Calculated properties

Compound; Case; Method; Remark; ε(+4/+3) − E_VBM, ZnO [eV]
O vacancy with added N near the interface of amorphous Al2O3 on ZnO(11-20); 0.5 Å from interface 1 on the amorphous Al2O3 side; HSE06; "one site in one model; one charge is only metastable; the glass itself may hold the carrier; the defect moves or rebonds away from this site; includes a wider rearrangement of the stack; this method missed its lab check"; -0.24